Simulation summary

[r²SCAN] Cl diffusion along the coincidence interface of Rh(111) with TiN(001), matched at 16:11 surface cells, rotated by 4.3°, TiN strained by 2.4% and -0.8% (remark: this method missed its lab check; an idealized interface): migration barrier of the pair of substitutional Cl and a vacancy on Rh sites (along [-101]) = 1.99 eV, migration barrier of the pair of substitutional Cl and a vacancy on Rh sites (along [1-21]) = 1.99 eV